{"formula": "amorphous SiO_x network with stoichiometry x = 1.5 (represented by Si44O66)", "case": "reaction Si-Si + H2O → Si-OH + H-Si of one molecule with one Si-Si bond, at one 2.41 Å bond picked for a low transition state, with the attacked Si bonded to 2 O and 2 Si, and the leaving Si to 4 Si at angles of 97°, 118° and 121° to the bond", "xc": "r2SCAN+rVV10", "remark": "not checked against measurements; the glass is a bond-switching model", "reactant complex energy with respect to the isolated molecule and the empty glass [eV]": -0.10}
{"formula": "amorphous SiO2", "case": "reaction Si-O + HBr → Si-Br + H-O of one molecule with one Si-O bond, at one 1.62 Å bond picked as typical, with the attacked Si bonded to 4 O, and the leaving O to 2 Si at an angle of 128° to the bond", "xc": "rev-vdW-DF2 on r2SCAN+rVV10 geometries", "remark": "not checked against measurements; a learned potential made the glass", "reactant complex energy with respect to the isolated molecule and the empty glass [eV]": 0.73}